Calculated properties

With RPBE//rev-vdW-DF2, we obtain for Ti(CH3)Cl3(ads) → TiCl3(ads) + CH3(ads) on γ-TiAl(110) with Al termination (remark: this method puts whole depositions too far uphill; may include the slab's own magnetism) a reaction energy (each species adsorbed separately) of 0.17 eV.
With r2SCAN ΔSCF on r2SCAN+rVV10 geometries, we obtain for an F atom (bonded to 3 Co of the surface) of the adsorbed product of the step MoF6 → MoF5* + F* on clean Co(0001) (adsorbate coverage of 1.19 per nm²) (remark: its lab check passed, but had no case like this; the product may have lower forms) a core-level F 1s binding energy (from the Fermi level, calibrated to one measured line) of 683.73 eV.
With r2SCAN+rVV10, we obtain for the reaction RuO4 → RuO4* (in which the surface's Si-N bond parts) at a full inhibitor layer of 2,2,6,6-tetramethyl-3,5-heptanedione (enol) (bound by Hthd + NH2* → C11H19O2* + NH3; 1.7 per nm²), less one molecule per cell, on a-Si3N4 with 4.3 NH2/nm² and 4.3 NH/nm² (1.16 nm² supercell) (remark: not checked against measurements; from a constrained structure, not a true saddle; its edge-sharing tetrahedra may be unusually reactive; one patch of a glass that a learned potential made; the reference layer relaxed to a lower form; the slab has a lower form) a transition-state energy (relative to the separated reactants) of 3.43 eV, an activation barrier (from the adsorbed state) of 4.21 eV and a shift of the transition-state energy by the inhibitor (inhibited less uninhibited surface, each at its best site) of 3.02 eV.
Calculations on a free-standing (001) film of 6 cation layers cut from brookite (Pbca) TiO2 (indexed on a 9.2 × 5.4 × 5.1 Å cell, with 2 × (O replaced by NH) on each face per 50 Å² cell) with one-shot HSE06 on r2SCAN+rVV10 orbitals and geometries (remark: this method missed its lab check; sensitive to the arrangement of H; the k-mesh can miss a band edge) yield an ionisation energy (from the bulk band edge, mean of both faces) of 7.44 eV.
With RPBE on rescaled rev-vdW-DF2 geometries, we obtain for one Ru atom replacing one Si atom 5.3 Å under the Si-terminated (021) face of ZrSi2 (axes c < a < b, Ru relaxes off the site) (remark: the same calculation in rev-vdW-DF2 missed its lab check on pure metals) a substitution energy (Ru taken from solid Ru, Si returned to solid Si) of 0.88 eV.
Calculations on a Mg dopant on a Ta site in B-tantala (each chemical potential set to the energy per atom of the pure element) with rev-vdW-DF2 with HSE06 band edges (remark: not checked against measurements) yield a formation energy with Fermi level in mid gap of 4.45 eV and a most stable charge with Fermi level in mid gap of -3 e.
Calculations on an O atom (bonded to H and C; donating an H bond to O) of intact adsorbed HCOOH on Mo(110)-(2×1)-O (θ = 1/2, 3-fold hollow sites) (adsorbate coverage of 0.89 per nm²) with r2SCAN ΔSCF on r2SCAN+rVV10 geometries (remark: not checked against measurements; at best metastable, as a reacted form is lower) yield a core-level O 1s binding-energy shift (relative to O bonded to H and C in gaseous HCOOH, after adding the adsorbate-free surface's work function) of -2.37 eV, an initial-state part of the O 1s shift (relative to O bonded to H and C in gaseous HCOOH, after adding the adsorbate-free surface's work function) of 1.08 eV and a final-state (screening) part of the O 1s shift (relative to O bonded to H and C in gaseous HCOOH, after adding the adsorbate-free surface's work function) of -3.45 eV.
With HSE06 ΔSCF on r2SCAN geometries, we obtain for a Zn atom (neighbours O at 1.89, 1.91, 1.99 and 2.14 Å; nearest metal Zn at 2.83 Å; 2.48 Å from the defect) at an O vacancy (charge +2; the missing O was bonded to 1 In and 2 Zn; nearest metals In at 2.2 Å, Zn at 2.4 Å, Zn at 2.5 Å, Ga at 2.7 Å and Ga at 2.8 Å) in InGaZnO4 in the amorphous phase (remark: not checked against measurements; a learned potential made the glass; without the cell's charged background, about 0.2 eV higher per unit of positive charge) a core-level Zn 2p binding-energy shift (relative to its element's mean in the defect-free film) of 0.32 eV.
Calculations on silicon dioxide (space group P3_121) (α-quartz polymorph, unconfined uniaxial compression parallel to [0001]) with r²SCAN yield a strain energy (at 0.8% compressive strain) of 0.3 meV/atom, a strain energy (at 2% compressive strain) of 1.7 meV/atom, a strain energy (at 4% compressive strain) of 6.9 meV/atom, a strain energy (at 6% compressive strain) of 15.8 meV/atom, a strain energy (at 8% compressive strain) of 28.6 meV/atom and a strain energy (at 10% compressive strain) of 45.3 meV/atom.
Calculations on the gas-phase dissociation SiBrI → SiBr + I with B2GP-PLYP-D3(BJ)//ωB97X-D3(BJ) (remark: not checked against measurements) yield a bond dissociation energy at 0 K of 2.89 eV.
With GGA-PBEsol, we obtain for an uncharged 180° domain wall in an NbOI2-type monolayer of NbOCl2 (started between two pairs of chains, two walls per 2 cells) (remark: not checked against measurements; the wall may be at a saddle, and functionals differ widely) a wall energy (negative if stripes are preferred) of 0.33 meV/Å and a peak polar displacement between the walls as a share of the uniform layer's of 0.99.
With GGA-PBEsol, we obtain for w-Al0.75Sc0.25N:Y with Y at 16.7% of cation sites ((0001) film, equibiaxial strain -2%, one SQS realization, cell contents Al28Sc12Y8N48) (remark: not checked against measurements) a lattice constant a of 3.291 Å and a lattice constant c of 5.167 Å.
With r²SCAN, we obtain for a V_O–2H complex near the a-SiO2/a-InGaZnO4 interface in model 2 (0.5 Å deep in a-InGaZnO4, measured from interface 2) (remark: one site in one model; the passivant doesn't stay bonded at the defect; this method missed its lab check) a O-H bond length (charge state +4) of 0.996 Å, a harmonic O-H stretch wavenumber (charge state +4) of 3127 cm-1, an anharmonic O-H stretch wavenumber (charge state +4) of 2778 cm-1, a harmonic O-D stretch wavenumber (charge state +4) of 2277 cm-1 and an anharmonic O-D stretch wavenumber (charge state +4) of 2095 cm-1.
Calculations on gaseous IrOF4 (name: tetrafluorooxoiridium) with binary-encounter-Bethe (BEB) theory on Hartree-Fock orbitals with an ωB97M-V threshold (remark: not checked against measurements; its ionization threshold is unsure; Hartree-Fock's electronic state may differ from DFT's) yield an electron-impact ionization rate coefficient (Maxwellian electrons, kT = 2 eV) of 1.6e-17 m³/s, an electron-impact ionization rate coefficient (Maxwellian electrons, kT = 3 eV) of 2.7e-16 m³/s, an electron-impact ionization rate coefficient (Maxwellian electrons, kT = 5 eV) of 3.3e-15 m³/s and an electron-impact ionization rate coefficient (Maxwellian electrons, kT = 10 eV) of 3e-14 m³/s.
With rev-vdW-DF2, we obtain for the reaction Ti(N(CH3)2)(Cp)* → Ti(N(CH3)2)* + (Cp)* on Si-terminated TiSi(210) (axes b < c < a) (remark: this method missed its lab check) an activation barrier from the adsorbed reactant of 2.16 eV.
Calculations on the band of the La-F stretch of F bonded to three La (one mode per cell) on fluorinated hexagonal La2O3(0001), with 15.0 F per nm² (cell area 1.2 nm²) with GGA-PBEsol (remark: not checked against measurements; one of several forms of this termination; less sure, as it couples to atoms that were held) yield an infrared intensity (per cell, field normal to the surface) of 17 km/mol.